Computed values

Task: estimate the HSE06 on r²SCAN geometries result for Si (silicon) (space group Fd-3m) (under uniaxial strain perpendicular to (100), in-plane lattice parameters fixed) (remark: on a coarse k-mesh that may miss the band edges).
Answer: energy gap Eg at the strain of maximum r2SCAN stress 0.00 eV